formula & space group & case & functional & result \\
\hline
Ta$_2$TiNb$_{12}$ & I4/m & -1.5% strain applied along the [001] axis & PET-MAD-S 1.6 (machine-learned potential) & E$_{strain}$ 0.867 meV/atom; uniaxial stress σ (positive in tension) -1.027 GPa \\
B6PBi3Sb2 & P3m1 & +0.8% uniaxial strain along [1-100] & SevenNet-0 (machine-learned potential) & E$_{strain}$ 0.376 meV/atom; uniaxial stress σ (positive in tension) 0.801 GPa \\
L12 AuCu3 & Pm-3m & +3.6% shear strain between [001] and [110] & MACE-MPA-0 (machine-learned potential) & E$_{strain}$ 3.755 meV/atom; shear component of the stress tensor 2.457 GPa \\
hexagonal WO$_3$ & P6/mmm & -1% (11$\bar{2}$0) biaxial strain & LDA & E$_{strain}$ 5.055 meV/atom; average in-plane stress (tensile positive) -5.610 GPa \\